{"formula": "Cu2In2Te3S", "sg": "C2", "case": "(210) surface", "xc": "r²SCAN+rVV10", "surface energy γ [J/m^2]": 0.53}